Simulation summary

Q: What does DFT (PBE) give for InGaN2 (#8) (-1.6% uniaxial deformation along [100])?
A: The E_strained − E_unstrained is 2.210 meV/atom and the longitudinal stress in uniaxial tension (+) or compression (−) is -3.105 GPa.

Q: What does optB86b-vdW give for MgSO (#160) (ε_biax = -0.8% in the (0001) plane)?
A: The E_strained − E_unstrained is 1.072 meV/atom and the mean in-plane stress (negative in compression) is -1.296 GPa.

Task: estimate the SevenNet-0 (machine-learned potential) result for a sheet of HfPtS2Se2 (+0.8% biaxial strain in its plane).
Answer: E_strained − E_unstrained 0.744 meV/atom and mean normal membrane stress (tension positive) 0.384 N/m

Task: estimate the MACE-MPA-0 (machine-learned potential) result for FeNiB2 (#119) (ε_biax = -3% in the (110) plane).
Answer: E_strained − E_unstrained 22.85 meV/atom and mean in-plane stress (negative in compression) -16.90 GPa

Q: What does PET-MAD-S 1.6 (machine-learned potential) give for CoCuSi4 (#166) (ε_biax = +1.5% in the (0001) plane)?
A: The E_strained − E_unstrained is 3.788 meV/atom and the mean in-plane stress (negative in compression) is 3.028 GPa.

Q: What does DFT (PBE) give for NaSrP (P-62m) (+1% biaxial strain in the (0001) plane)?
A: The E_strained − E_unstrained is 1.085 meV/atom and the mean in-plane stress (negative in compression) is 0.790 GPa.

Q: What does CHGNet 0.3.0+D3(BJ) (machine-learned potential) give for ScNbO4 (Cmmm) (+4.5% shear strain between [001] and [100])?
A: The E_strained − E_unstrained is 6.628 meV/atom and the shear stress is 4.048 GPa.

Task: estimate the MACE-MPA-0 (machine-learned potential) result for Zn3STe2 (#21) (ε_biax = -2.4% in the (001) plane).
Answer: E_strained − E_unstrained 5.701 meV/atom and mean in-plane stress (negative in compression) -1.455 GPa